Simulation summary

With DFT (LDA), we obtain for ScNbCo2Sb2 [R3m] an average volume per atom of 17.1 Å^3/atom.
Calculations on SbBN2 [P-3m1, #164] with PW91 yield a theoretical width of the largest electronic gap close to EF of 1.538 eV and a theoretical E_LUMO − E_HOMO of 1.538 eV.
With DFT (PBEsol), we obtain for a neutral Ga vacancy in In2GaAlN4 [I-4, #82] (32 atoms/cell) an average nearest-neighbor outward relaxation at the defect site of 0.237 Å and a maximum atomic displacement in the host lattice of 0.237 Å.
Calculations on TiSnS3Se [P3m1, #156] with hybrid DFT (HSE06) yield a theoretical width of the largest electronic gap close to EF of 0.594 eV and a theoretical E_LUMO − E_HOMO of 0.594 eV.